Calculated properties

[PBEsol] alpha-calcium: dimensionless electron–phonon coupling λ_el-ph = 0.155, electronic mean free path at T = 300 K = 13.89 nm
[PBEsol] orthorhombic Ti2Si in #71: dimensionless electron–phonon coupling λ_el-ph = 0.310, electronic mean free path at T = 300 K = 4.951 nm
[PBEsol] tetragonal AlRu in #123: dimensionless electron–phonon coupling λ_el-ph = 0.359, electronic mean free path at T = 300 K = 8.979 nm
[PBEsol] fluorite-type cobalt disilicide in #225, biaxially strained by +3% in the (110) plane: dimensionless electron–phonon coupling λ_el-ph = 0.501, electronic mean free path at T = 300 K = 8.163 nm